Calculated properties

crystal; symmetry; case; theory; remark; result
antipolar orthorhombic (Pbca) ZrO2 with Bi on 12.5% of the cation sites and compensating vacancies on 3.12% of the O sites; -; stress-free, one quasi-random Zr28Bi4O62 cell; r2SCAN+rVV10; -; "mean Bader charge on Bi atoms 1.98 e; mean Bader charge on Zr atoms 2.68 e; mean Bader charge on O atoms -1.34 e"
Ta; Im-3m; silicon atoms randomly occupying tantalum lattice sites, defect-to-lattice-site ratio 6.0:100, frozen ions, orientationally averaged; r2SCAN + Kubo-Greenwood on PBEsol geometries; not checked against measurements; "residual resistivity ρ_0 32.2 μΩ·cm; specific residual resistivity of the defects ρ_0/c 5.4 μΩ cm per % of sites"
amorphous In-Ga-Zn oxide (In:Ga:Zn = 3:1:2); -; O atom (bonded to 3 In and 1 Zn at 2.11 to 2.23 Å), defect-free, quenched sample 3; r2SCAN with semicore states; "such values missed their lab check; a learned potential made the glass"; ¹⁷O quadrupole coupling C_Q (eQV_zz/h) 2.50 MHz
near-interfacial nitrogen vacancy in the Al2O3/GaN(0001) system; -; 6.1 Å into the GaN from interface 2 (N-face (000-1) GaN against Al2O3), site bonded to 4 Ga; HISS; "one site in one model; not converged with the cell's size; the same calculation in HSE06 missed its lab check"; effective correlation energy U (negative for negative-U behavior), charge state +2 -0.10 eV
LaMg4Cu; P-62m; r²SCAN geometry; HSE06 + Boltzmann transport with a constant mean free path; "the same calculation in r2SCAN missed its lab check; so anisotropic that a polycrystal's value can lie far from the mean"; "low-field ordinary Hall constant at 295 K for a field applied along the a direction (positive if hole-like) 1.55 ×10⁻¹⁰ m³/C; weak-field ordinary Hall constant at 295 K for a c-axis field (positive if hole-like) 9.10 ×10⁻¹⁰ m³/C; direction-averaged ordinary low-field Hall coefficient R_H at 295 K (negative for electrons) 4.07 ×10⁻¹⁰ m³/C"
gas-phase dissociative ionization e⁻ + HCOOMe → OCH3⁺ (rearranged) + HCO + 2 e⁻; -; parent molecule: methyl formate; B2GP-PLYP-D3(BJ)//ωB97X-D3(BJ); this method's mean absolute error is over its lab check's limit; 0 K thermochemical limit for the reaction 11.36 eV
a-In–Ga–Zn–O with cation ratio In:Ga:Zn = 10:1:1; -; "H atom (neighbours In at 2.00 Å (which has 5 O), In at 2.13 Å (5 O), In at 2.16 Å (4 O); nearest O at 2.63 and 2.76 Å) at an O vacancy holding two H (charge 0; as two H on metals; the missing O was bonded to 4 In; nearest metals In at 2.1 Å, In at 2.2 Å, In at 2.3 Å, In at 2.3 Å and In at 3.4 Å)"; HSE06 on r2SCAN geometries; "such values missed their lab check, which had only other elements; a learned potential made the glass; the sign means little, as η is near 1"; "C_Q(²H) -0.028 MHz; quadrupolar asymmetry parameter η_Q 1"
sapphire (Al2O3); -; Fe at an interstitial site, charge -1, spin 1/2, about C1 symmetry, nucleus: Al with 4 O at 1.78 to 2.20 Å and 1 Fe at 2.14 Å, 2.14 Å from the atom with the most spin; hybrid DFT (HSE06); "this charge is never the stable one; the isotropic part lacks core polarization"; "²⁷Al isotropic hyperfine coupling constant -301 MHz; axial hyperfine coupling constant b of ²⁷Al with A∥ = a + 2b -6.69 MHz"
near-interface Si dangling bond with two Si and one Ge back-bonds in the HfO2/SiO2/Si-strained Si0.5Ge0.5(001) stack; -; 0.5 Å into the Si0.5Ge0.5 from interface 1, the upper (001) face of Si0.5Ge0.5 against SiO2, total charge 0, reaction: Si• + H2 → Si-H + H; DFT (r2SCAN); "one path at one site in one model; the bonds that change differ from those named; the released atom ends up bonded, not free; the same calculation in HSE06 missed its lab check"; "forward activation energy 1.45 eV; reverse activation energy 1.25 eV; energy of the final state relative to the initial state 0.20 eV"
the gas-phase dissociation SnCl3(OEt) → SnCl2(OEt) + Cl; -; -; ωB97M-V//ωB97X-D3(BJ); not checked against measurements; BDE at 0 K 3.60 eV
6-atom palladium nucleus on the clean AlN(10-10) surface; -; lowest-lying isomer found, unreacted with the support; r2SCAN+rVV10; "this method missed its lab check; a larger cell may hold a lower, longer shape; this method wrongly makes the bulk metal magnetic"; E/atom above the bulk metal 0.82 eV
Cl loss from CH3Cl* to give CH3* and Cl* on the N-terminated (10-11) facet of epsilon-TaN; -; -; RPBE//rev-vdW-DF2; not checked against measurements; reaction energy relative to isolated adsorbed species, without coadsorbate interactions -2.48 eV